First-principles data

1. amorphous SiO2 with 4.1 OH per nm², reaction OH* + imidazole → N2C3H3* + H2O, 1.45 nm² cell, gas at 10 Pa: transition-state theory on HSE06-D3(BJ)//r²SCAN+rVV10 (remark: r2SCAN+rVV10 missed its lab check on sticking probabilities; one patch of a glass that a learned potential made; the adsorbed and transition states count from slightly different forms of the surface; the reference surface relaxed to a lower form; the slab has a lower form) Arrhenius activation energy at 250 °C, relative to the adsorbed state 2.10 eV, log10[k(250 °C)/s⁻¹] for the adsorbed precursor state reacting -8.9
2. non-crystalline Si₃N₄ with 4.3 surface NH₂ and 4.3 surface NH per square nanometer, reaction Ru(tmm)(CO)3 → Ru(tmm)(CO)2* + CO (Ru(tmm)(CO)3 = tricarbonyl(trimethylenemethane)ruthenium) at a full inhibitor layer of 2,2,6,6-tetramethyl-3,5-heptanedione (enol) (bound by Hthd + NH2* → C11H19O2* + NH3; 1.7 per nm²), less one molecule per cell,, surface cell area 1.16 nm², p = 10 Pa: transition-state theory on rev-vdW-DF2//r²SCAN+rVV10 (remark: not checked against measurements; its edge-sharing tetrahedra may be unusually reactive; one patch of a glass that a learned potential made; the reference layer relaxed to a lower form; the slab has a lower form; with estimated vibrations) Arrhenius activation energy at 250 °C, relative to the adsorbed state 1.85 eV, log10[k(250 °C)/s⁻¹] for the adsorbed precursor state reacting -4.4, log10 of the reverse rate constant in s⁻¹ at 250 °C 7.6, Arrhenius activation energy for desorption of the gaseous product at 250 °C 0.15 eV, lg(k_des/s⁻¹) for gaseous product desorption, T = 250 °C 12.8, log10 of the reaction probability per impingement at T = 250 °C -17.0